PET-OMat-S (machine-learned potential) gives Al3Ga2PAs4 (Imm2) a Hill shear modulus of 40.70 GPa, a Young's modulus E in the Hill approximation of 101.5 GPa, a Poisson's ratio ν<sub>H</sub> in the Hill approximation of 0.247, a Vickers hardness (empirical model) of 6.146 GPa, a longitudinal acoustic velocity (polycrystalline average) of 5.527 km/s and a transverse acoustic velocity v<sub>T</sub> in polycrystalline form of 3.202 km/s.

r²SCAN+SOC predicts that Ga<sub>2</sub>InZnLa (Imm2, No. 44) has an E<sub>f</sub> of -0.54 eV/atom.

vdW-DF2 predicts that Ga<sub>2</sub>AuZnBa (Imm2, No. 44) has a calculated band gap E<sub>g</sub> of 0.00 eV.

r2SCAN predicts that AlBiO<sub>2</sub>S (P4mm, No. 99) has an atomic volume of 15.3 Å^3/atom.

rev-vdW-DF2 predicts that Sn<sub>2</sub>Pb<sub>2</sub>SeTe<sub>3</sub> (R3m, No. 160) (biaxial ε<sub>∥</sub> = +0.5%, (0001) plane) has an atomic volume of 32.2 Å^3/atom.

PBEsol predicts that AlGa<sub>2</sub>Mn<sub>3</sub> (Cmmm, No. 65) has a total magnetic moment per atom of 1.18 Bohr magnetons per atom.

r2SCAN gives NbPd6Zn (P4/mmm) an E<sub>f</sub> of -0.46 eV/atom.

HSE06 predicts that In4PAsSb2 (I-42m) has a calculated band gap E<sub>g</sub> of 0.22 eV.